- SrPd2Ag3 (No. 191): r²SCAN C11 128 GPa, C12 63.0 GPa, C13 64.5 GPa, C33 171 GPa, C44 38.5 GPa
- Y4RhAl12 (Im-3m): r²SCAN C11 179 GPa, C12 45.8 GPa, C44 72.5 GPa
- CoIr2 (Cm): r²SCAN C44 159 GPa, C55 159 GPa, C66 137 GPa, C15 -31.6 GPa, C25 7.7 GPa, C35 19.0 GPa
- Sr3GaIrO7 (No. 8): r²SCAN C44 79.0 GPa, C55 60.4 GPa, C66 65.5 GPa, C15 -9.9 GPa, C25 -0.9 GPa, C35 -9.5 GPa
- Mg8Pd (No. 139): r²SCAN C11 53.4 GPa, C12 39.1 GPa, C13 43.0 GPa, C33 59.5 GPa, C44 52.7 GPa, C66 46.8 GPa
- Bi2AuSe2 (No. 11): r2SCAN+rVV10 C11 112 GPa, C12 25.2 GPa, C13 26.0 GPa, C22 60.1 GPa, C23 26.0 GPa, C33 48.0 GPa
- Se2S (No. 1): r2SCAN+rVV10 C44 4.5 GPa, C55 7.6 GPa, C66 5.2 GPa, C14 1.1 GPa, C15 -1.4 GPa, C16 0.5 GPa
- ScPSe2S2 (No. 2): r2SCAN+rVV10 C11 82.9 GPa, C12 5.7 GPa, C13 10.7 GPa, C22 58.4 GPa, C23 5.0 GPa, C33 24.8 GPa
- AgHg2InS4 (No. 121): r2SCAN+rVV10 C11 71.9 GPa, C12 58.4 GPa, C13 57.4 GPa, C33 70.5 GPa, C44 19.3 GPa, C66 21.1 GPa
- GeI2 (germanium diiodide) (No. 166): r2SCAN+rVV10 C11 43.3 GPa, C12 12.5 GPa, C13 8.4 GPa, C33 24.3 GPa, C44 5.9 GPa, C14 -0.4 GPa
- MgCoP2O7 (P-1): r2SCAN+U C44 49.6 GPa, C55 73.1 GPa, C66 74.9 GPa, C14 4.4 GPa, C15 25.2 GPa, C16 -5.5 GPa
- ZnHfF6 (No. 225): r²SCAN C11 195 GPa, C12 40.4 GPa, C44 18.4 GPa